DFT results

At the HSE06 level, LiYSb (space group P63/mmc) shows a calculated band gap of 0.00 eV. At the r²SCAN level, LiNi3 (space group Imm2) shows a magnetization M of 0.42 μ_B/atom. According to r²SCAN, IrBi2 (space group C2/m) has a formation energy from the elements of -0.01 eV atom⁻¹. At the r2SCAN+rVV10 level, SrBiO2Br (space group Cmcm) shows a magnetization M of 0.00 μ_B/atom. According to r²SCAN, Na3MgNi4O8 (space group P2/m) has a formation energy from the elements of -1.55 eV atom⁻¹. According to PBE, EuPdSb (space group Pnma) has a mean atomic volume of 24.0 A^3/atom. According to r2SCAN+rVV10, LiBeN (space group P21/c) has a formation energy from the elements of -1.02 eV atom⁻¹. At the r2SCAN+U level, La2MnRuO6 (space group R-3) shows a density of 6.95 g/cm3 and an energy above the lowest-energy combination of other phases of 19 meV/atom. At the r²SCAN level, Sc6BeP (space group P21/m) shows a maximum local magnetic moment of 0.27 μB, a saturation magnetisation μ_0M_s of 0.22 T, an absolute spin polarisation at the Fermi level of 8 % and a magnetic energy difference ΔE = E_other − EFM (lowest-energy other order) of 8 meV per magnetic atom. At the r2SCAN+rVV10 level, Pb2MnFeO6 (space group I4mm) shows a mean atomic volume of 11.8 A^3/atom. At the r²SCAN level, NaHgF4 (space group I-4m2) shows a formation energy from the elements of -1.75 eV atom⁻¹. At the r²SCAN level, NeK3Sb (space group Pm-3m) shows a density of 2.55 g/cm3, an energy above the lowest-energy combination of other phases of 226 meV/atom and a cohesive energy Ec of 1.25 eV atom⁻¹. According to r2SCAN+rVV10, GdNiRhSi2 (space group I-4m2) has a mean atomic volume of 15.7 A^3/atom. According to r2SCAN+U, Li3FeO4 (space group C2/c) has a calculated direct gap Eg^dir of 1.47 eV. According to r²SCAN, Ca2Ir2AsP (space group P21) has a magnetization M of 0.00 μ_B/atom. According to PBE, OsIr (space group Pmma) has a mean atomic volume of 14.4 A^3/atom.